Formula, Case, Functional, Remark, BE(Mo 3d5/2) relative to the Fermi edge with single-line experimental calibration [eV], Mo 3d5/2 binding energy shift relative to the substrate peak [eV], Initial-state contribution to the substrate-referenced molybdenum 3d5/2 binding-energy shift [eV], Final-state contribution to the Mo 3d5/2 core-level shift relative to the substrate peak [eV]
bare Mo(110), "surface Mo atom (bonded to 10 Mo, and to C of the adsorbate; level with the adsorbate-free surface's top heavy atom; one of 3 alike) beside the adsorbed product of the step SiMe3* → SiMe2* + Me* (earlier: SiMe3(NMe2) dissociates at its bond to NMe2), coverage 0.89 per nm²", r2SCAN ΔSCF on r2SCAN+rVV10 geometries, "its lab check passed, but had no case like this; the product may have lower forms", 227.76, -0.14, 0.01, -0.15